DFT results

a-SiO2 with 2.1 OSiMe3/nm² and 2.1 OH/nm², etch step (*O)3Si(OSi(CH3)3) + H2O(g) → (*O)3Si(OH) + Si(CH3)3(OH)(g) (H2O replacing OSi(CH3)3), Si site with initial Si-O bond lengths of 1.59, 1.61, 1.65 and 1.65 Å, cleavage of the 1.59 Å bond, 1.45 nm² surface cell
functional: r2SCAN+rVV10
remark: one patch of a glass that a learned potential made; one site of one small amorphous model
new Si-O bond length in the product: 1.61 angstrom